Crystal; Method; Remark; Ground-state charge for electron chemical potential at midgap [e]; Stable charge state, max. [e]; Minimum stable charge state [e]
B interstitial inside the layer of free-standing monolayer 1T-SnS2; hybrid DFT (HSE06); "a further charge may be stable; a charge is only barely stable"; 1; 2; 0.00